DFT results

At the DFT (PBEsol) level, N4TiW3 (100) [Imm2, no. 44] (4.3 Å film) shows a vacuum work function of 4.2 eV.

At the DFT (PBEsol) level, Al3Pd (100) [Pnma, no. 62] (16.8 Å film) shows a vacuum work function of 4.3 eV.